Calculated properties

With Boltzmann equation in PET-MAD (on a structure that the potential relaxed and DFT didn't), we obtain for CdCN2 [R-3m] (temperature: 300) a MFP below which phonons contribute 50% of κ$_{lat}$ at 300 K (ML potential, BTE) of 19.3 nm.
With r2SCAN+U, we obtain for triclinic Fe1 Mn2 Mo1 O6 [P1, #1] a cell volume per atom of 11 Å³ per atom.
Calculations on β-PbO with r2SCAN, of the electrons alone, at long wavelengths yield a birefringence of 0.173 and a refraction index of 2.490. In experiments on it, the size of the birefringence is 0.2 (massicot) and the refractive index is 2.61 (massicot, at 589 nm).
With r2SCAN+rVV10, we obtain for hexagonal Ag1 H2 P1 Sr2 [P6$_{3}$/mmc, #194] a density ρ of 4.33 g cm⁻³ and a cohesive energy of 3.29 eV per atom.